Computed values

At the r2SCAN meta-GGA level, Pd6SbY [#123] (-1.2% uniaxial strain along [001]) shows a density of states within about 0.2 eV of the Fermi level of 0.424 states/eV per atom, an energy relative to the unstrained cell of 0.848 meV/atom and a uniaxial stress, positive in tension of -1.349 GPa.

According to DD-RSH-CAM, CO2 [Pbcn] has a calculated smallest direct gap of 12.40 eV.

According to DFT (PBEsol), Be2HgSe5Zn2 [#160] (+1.5% uniaxial strain along [11-20], other dimensions held) has a calculated smallest direct gap of 0.590 eV.

According to SevenNet-0 (machine-learned potential), GeInRh2Y [#129] has a formation energy of -0.80 eV/atom.

According to DFT (PBEsol), Ba5Al6 [P-6m2] has a formation energy of -0.23 eV/atom.

At the r2SCAN meta-GGA level, Sc2InGaO6 [R3] shows a volume of 11.5 Å³/atom.

According to r²SCAN+D3(BJ)-ATM, thiourea phase I (thiocarbamide) (at 4 GPa) has a volume of 8.7 Å³/atom.

At the DFT-LDA level, ClFRb [#139] shows a mean electron effective mass of 1.31 m_e.

According to WC, F6MgMnRb2 [#225] (spins ferromagnetic) has a formation energy of -2.86 eV/atom.

At the DFT (PBEsol) level, PdPt5Ti4 [#123] shows a bulk modulus of 221 GPa.

According to r²SCAN+D3(BJ), HfTa2Te6 [#12] (at 2 GPa) has a density of states within about 0.2 eV of the Fermi level of 0.514 states/eV per atom.

At the SCAN+rVV10 level, Rh2ScTe2Y [#115] shows a formation energy of -1.25 eV/atom.